compound  symmetry  system  method  remark  result
zircon-type HfO₄Si  -  Al-on-Si substitution next to a H interstitial defect (Al(Si)–Hᵢ)  HSE06  -  total spin moment for q = +1 1 μB; total spin moment for q = 0 0 μB; total spin moment for q = -2 0 μB
CuAu-ordered CuInS2  P-4m2  (112) surface, ending in S over CuIn  r2SCAN  -  E_surf 0.52 J/m²
tetragonal Eu₅Pb₃  I4/mcm  (211) face, Eu-terminated, with Eu and Eu beneath  r2SCAN  -  workfunction 2.70 eV
MgSnAsP  I212121  Sn vacancy, in the growth that favours it most  r2SCAN+rVV10 with HSE06 band edges  further charges may be stable  formation energy for EF in the middle of the band gap 2.09 eV
HfAs2O7  P21/c  self-trapped hole  r2SCAN  -  self-trapping energy EST 0.97 eV; trap level above the valence band edge 2.54 eV; lattice deformation energy 1.57 eV
monoclinic Ga₂O₄Sr  P2₁/c  Li-on-Sr substitution (Li(Sr)), reduced coordinates (0.22, 0.61, 0.23), position 4e  DD-RSH-CAM  -  ZPL of the conduction-band-to-defect transition (initial charge state 0) 4.06 eV; relaxation energy for electron capture in charge state 0 1.70 eV; average phonon energy ⟨ħω⟩ for electron trapping at a defect of charge 0 52 meV; lower bound on the Huang–Rhys factor S for electron capture in charge state 0 32.8; classical energy barrier to non-radiative electron capture by the defect in charge state 0 0.82 eV; peak photon energy emitted if electron capture by the 0 charge state is radiative 2.36 eV
hexagonal B₆BrCs₃H₁₂Se₄  P6₃mc  antisite Se on the B sublattice (Se(B)), Wyckoff 6c, x = 0.23, y = 0.77, z = 0.37, at equilibrium with the competing phases the host would decompose into  r2SCAN with HSE06 band edges  -  formation energy for EF in the middle of the band gap 1.59 eV
monoclinic AlLa₂S₆Sc  P2₁/c  (001) face, terminated by a half-occupied layer of La₂S₂, with 2 S, ScAl, 2 S and La₂S₂ beneath  r2SCAN  -  isotropic surface stress f (tensile positive) 0.5 N/m
tetragonal Ge₄Pt₃Sr₂Zn  P-4m2  (100) face, SrPt₂Ge₂-terminated, with SrPtZnGe₂ beneath and, on the other side, SrPtZnGe₂-terminated, with SrPt₂Ge₂ beneath  r2SCAN  -  averaged surface energy E_surf 0.95 J/m²; average of the principal surface stresses (mean of both faces, tension positive) 1.7 N/m
monoclinic O₈P₂SrTi  C2/m  (101) face, terminated by 2 O, with 2 O and P beneath  r2SCAN  -  occupied surface-state energy referenced to the valence band top 0.49 eV; unoccupied surface-state depth (Ec − Ess) 0.10 eV; isotropic surface stress f (tensile positive) 2.2 N/m
NbO2  I41/a  (101) surface, ending in 2 O over 2 O and Nb, from the bulk band edges  r2SCAN  -  IP 4.53 eV
orthorhombic Ba₂OSe  Pmn2₁  F-on-O substitution (F(O))  HSE06  -  (+/0) CTL above the VBM 2.88 eV; (+/0) CTL below the CBM 0.02 eV
diamond cubic Si  -  S–vacancy pair (S(Si)–V(Si))  r2SCAN  at or just beyond a band edge in HSE06  (2+/+) CTL above the VBM -0.12 eV
rhombohedral MnO₈Pt₃  R-3m  (0001) face, terminated by 4 O, with MnPt₃ beneath, from the bulk band edges  r2SCAN+rVV10  -  EA 5.86 eV
orthorhombic CuPrSn₂  Cmcm  (001) face, CuPrSn2-terminated, with CuPrSn2 beneath  r2SCAN  -  workfunction 3.97 eV
monoclinic CaO₆Sr₂W  -  Ca-site vacancy (V(Ca))  r2SCAN with HSE06 band edges  -  number of unpaired spins in charge state +4 0.00; number of unpaired spins in charge state +1 1; number of unpaired spins in charge state 0 0.00; number of unpaired spins in charge state -1 1; number of unpaired spins in charge state -2 0.00
Sn2OF5  C2/m  (11-1) surface, ending in F over F, F, Sn and F, from the bulk band edges  r2SCAN  -  IP 9.14 eV
rhombohedral COZr₂  R3m  (01-12) face, Zr-terminated, with C, Zr and O beneath and, on the other side, O-terminated, with Zr beneath  r2SCAN  -  averaged surface energy E_surf 1.84 J/m²; average of the principal surface stresses (mean of both faces, tension positive) -0.1 N/m
Ba2SrZn2Ge2  R-3m  (0001) surface, ending in Ba over ZnGe  r2SCAN+rVV10  -  E_surf 0.41 J/m²
Zr8ON2  C2/m  (110) surface, ending in O over Zr  r2SCAN  -  workfunction 3.43 eV
tetragonal BaCo₂Ge₂  I4/mmm  (101) face, terminated by a half-occupied layer of Ba, with Co beneath  r2SCAN  -  isotropic surface stress f (tensile positive) 0.0 N/m
tetragonal double perovskite GaO₆SbSr₂  -  neutral Sr-site vacancy (V(Sr)), Sr-rich conditions  r2SCAN  -  energy of formation with atoms fixed at their unrelaxed positions 10.90 eV; ΔM_tot 0.0 μB
baddeleyite-type TiO2  P21/c  (001) surface, ending in O over O and Ti  r2SCAN  -  vertical relaxation of surface oxygen (negative towards the centre of the slab) -0.05 Å
orthorhombic AgBaLaSTe₂  Cmcm  (011) face, Ag-terminated, with Te beneath  r2SCAN+rVV10  -  occupied surface-state energy referenced to the valence band top 0.35 eV; isotropic surface stress f (tensile positive) 0.6 N/m